| crystal | space group | case | functional | remark | result |
|---|---|---|---|---|---|
| Zn<sub>2</sub>AgMg<sub>8</sub> (5 1 -1) | C2/m, #12 | Zn-terminated, with 2 Mg beneath | r2SCAN | - | outer atoms move out from slab middle (Zn) -0.41 Å |
| BaGaBO<sub>3</sub>F<sub>2</sub> | P6<sub>3</sub>/m, #176 | N-on-O substitution (N<sub>O</sub>) | r2SCAN with HSE06 band edges | further charges may be stable | emission width at 300 K (electron capture at charge 0) 0.85 eV |
| CuY<sub>3</sub>GeSe<sub>7</sub> | P6<sub>3</sub>, #173 | Mg-on-Cu substitution (Mg<sub>Cu</sub>), in the growth regime where the defect forms most readily | r2SCAN with HSE06 band edges | - | formation energy with Fermi level in mid gap 0.74 eV |
| CuBSe2 | Pna21 | Pm on Cu's site | r2SCAN with HSE06 band edges | - | unpaired electrons outside 4f shells (charge +2) 0.00; unpaired electrons outside 4f shells (charge +1) 1; unpaired electrons outside 4f shells (charge 0) 0.00; unpaired electrons outside 4f shells (charge -1) 1; unpaired electrons outside 4f shells (charge -2) 0.00; unpaired electrons outside 4f shells (charge -3) 1 |
| VMn<sub>3</sub>Cl<sub>8</sub> | R-3m, #166 | - | r2SCAN+U+rVV10 | - | exfoliation energy 12.7 meV/Å²; exfoliation energy 49 meV/atom; layer ionisation energy 6.28 eV; layer electron affinity 3.20 eV |
| Sn<sub>0.5</sub>Pt<sub>0.5</sub>O<sub>2</sub> | P4<sub>2</sub>/mnm, #136 | configurationally random alloy | HSE06 | The cell didn't keep the structure that is given, since the atoms of one kind of site moved 0.13 Å together, so its values are those of a distorted form | theoretical band gap 2.36 eV |
| RbSmO2 | R-3m | Rb on Sm's site | r2SCAN with HSE06 band edges | further charges may be stable; 4f levels left out | transition level above valence band (-1/-2) 1.55 eV; transition level below conduction band (-1/-2) 3.38 eV |
| Cr<sub>3</sub>Si<sub>4</sub> (1 1 0) | I4/mmm, #139 | Cr<sub>3</sub>Si<sub>4</sub>-terminated, with Cr<sub>3</sub>Si<sub>4</sub> beneath | r2SCAN | - | tensile surface stress averaged over directions 3.4 N/m |